crystal; space group; case; method; remark; result; measured
Si; #12; +1.2% biaxial strain in the (010) plane; DFT-HSE06; -; "calculated lowest direct bandgap 1.351 eV; reciprocal of the direction-averaged inverse hole effective mass 0.260 m₀; elastic strain energy 3.823 meV atom⁻¹; avg. in-plane stress (+ = tension) 2.409 GPa"; "unstrained Si (Fd-3m): hole mass = 0.49 m_e (300 K); unstrained Si (phase not stated): smallest direct gap = 3.4 eV (4.2 K, at the Γ point)"
In2Al5P3Sb4; #160; -; DFT-HSE06; -; calculated bandgap 0.43 eV; -
3R-WS2; -; +1.5% uniaxial strain along [1-100], other dimensions held; GFN1-xTB (tight binding); doubtful: it relaxed to a cell whose proportions differ from the given one's by over 8%; "elastic strain energy 2.400 meV atom⁻¹; uniaxial stress (tension positive) 2.947 GPa"; -
Zr2Se3Te; #12; +0.5% uniaxial strain along [010]; HSE06+D3; -; mean atomic volume 27.6 Å³/atom; -
Ba4Co4SiGe3; I4mm; -; DFT-PBEsol; -; calculated bandgap 0.00 eV; -
Cr2Ni2AgAu3; Fmmm; on the lattice of Cr2Pd2AgAu3; DFT-HSE06; -; calculated bandgap 0.00 eV; -
Rb3Nb2S11; #15; on the lattice of K3Nb2S11; DFT-HSE06; -; calculated bandgap 2.36 eV; -
LaGaWO6; #149; -; DFT-HSE06; -; calculated lowest direct bandgap 4.376 eV; -
V2Ta4C3N3; #156; -; DFT-r2SCAN; -; enthalpy of formation -0.78 eV atom⁻¹; -
Mn5Co6Ga; #65; -; DFT-HSE06; doubtful: the cell isn't fully relaxed; enthalpy of formation -0.09 eV atom⁻¹; -
chalcopyrite ZnSiAs2; #122; -1.2% biaxial strain in the (110) plane; DFT-HSE06; -; strain component in the direction normal to (110) 0.720 %; -
ZrSnSe4; -; two-dimensional crystal; r2SCAN+rVV10; -; calculated bandgap 0.00 eV; -
VSn4S6Se4; #156; -; HSE06+D3(BJ); -; net magnetic moment μ 0.07 μB/atom; -
Sr2AuO2I; #166; on the lattice of Ba2AuO2I; DFT-r2SCAN; -; "G_H 14.73 GPa; VRH-averaged elastic modulus E 36.35 GPa; elastic constant C11 49.14 GPa; elastic constant C12 14.54 GPa; elastic constant C13 6.77 GPa"; -
InAl5Sb6; #6; -0.5% biaxial strain in the (001) plane; DFT (LDA); -; reciprocal of the direction-averaged inverse hole effective mass 0.160 m₀; -
CaSnO3; #148; +2.25% shear strain between [0001] and [1-100]; DFT-PBEsol; doubtful; reciprocal of the direction-averaged inverse hole effective mass 2.105 m₀; -
Ga2In2Se3Te3; #10; -; vdW-DF3-opt1; doubtful: it relaxed to a cell whose proportions differ from the given one's by over 8%; average DOS within approximately ±0.2 eV of the Fermi level 0.324 states/eV per atom; -
CoPtNi3Al3; #99; -; DFT-PBEsol; -; bulk modulus K 198 GPa; -
Y2SeO6; #121; -1% biaxial strain in the (110) plane; GLLB-SC; -; calculated bandgap 6.19 eV; -
Li2SiSO6; #146; -; PBE0+SOC; -; min. optical phonon freq. at Γ (imag. as negative) 295.5 cm-1; -
CuHf; Pm-3m; -; DFT-PBEsol; -; "elastic constant C11 160.2 GPa; elastic constant C12 133.5 GPa; elastic constant C44 49.48 GPa; Poisson's ratio ν_H in the Hill approximation 0.403; speed of sound (longitudinal, polycrystalline) 3.833 km s⁻¹; transverse sound velocity v_t of the polycrystalline aggregate 1.542 km s⁻¹"; -
MnN2Se2; C2/m; spins up-up-down; HSE12; -; calculated bandgap 0.00 eV; -
Hf5Mn4Fe; P4/mmm; -; DFT (LDA); doubtful; mean atomic volume 14.6 Å³/atom; -
C22H12N2O2S; #2; -; rVV10; -; distance from O to its farthest first-shell neighbor 1.458 Å; -
Ru2CoNiAl4; P4mm; -; DFT-r2SCAN; -; "elastic constant C33 350.7 GPa; elastic constant C44 128.9 GPa; Poisson's ratio ν_H in the Hill approximation 0.254; speed of sound (longitudinal, polycrystalline) 7.077 km s⁻¹; transverse sound velocity v_t of the polycrystalline aggregate 4.067 km s⁻¹; elastic Debye temperature θ_D 580.1 K"; -
Co4PdPt3; #187; on the lattice of Co4Ni3Pd; DFT (LDA); -; net magnetic moment μ 1.01 μB/atom; -
TiW2; P63/mmc; -; PET-OMat-S (machine-learned potential); -; mean atomic volume 17.4 Å³/atom; -
YScPt2; #123; -; SCAN+rVV10; -; "average DOS within approximately ±0.2 eV of the Fermi level 0.519 states/eV per atom; Fermi velocity averaged over the Fermi surface 7.388 10⁵ m/s"; -
TaPt4Se10; #12; -; r2SCAN+rVV10; -; enthalpy of formation -0.49 eV atom⁻¹; -
Cu3AsTe4; #121; -; HSE12s; -; calculated bandgap 0.00 eV; -
CaCoS2O8; #12; +1% uniaxial strain along [100]; DFT-r2SCAN; -; mean atomic volume 12.3 Å³/atom; -
C4N5S3; P-1; +2% uniaxial strain along [010], other dimensions held; DFT (LDA); -; average DOS within approximately ±0.4 eV of the Fermi level 0.188 states/eV per atom; -